a (100)-oriented BaNiO5Y2 surface (Immm) (5.6 Å thick film) was studied in r2SCAN meta-GGA (remark: not the ground state; doubtful: two programs disagree under PBEsol), where its magnetization M equals 0.22 μB per atom. a (100)-oriented Co4Ni8Pt surface (C2/m) (11.7 Å thick film) was studied in HSE06 hybrid DFT, where its magnetization M equals 1.16 μB per atom.